Calculated properties

Mg(C₆H₅O₇)(H₂O)₃⁻ (aq) (octahedral, singlet, ligand bound by 1 alcohol OH and 2 carboxyl O, protonated at coordinated alcohol O; ligand, in any protonation state: citrate) was studied in B3LYP-D4/C-PCM with no outer waters, where its min. Mg–O bond length (ligand carboxyl O) equals 2.034 Å, its max r(Mg–O) for bound carboxyl O equals 2.055 Å, its bond length from Mg to the ligand's alcohol OH equals 2.086 Å, its shortest bond distance between magnesium and an aqua ligand equals 2.081 Å and its longest Mg–water bond distance equals 2.110 Å.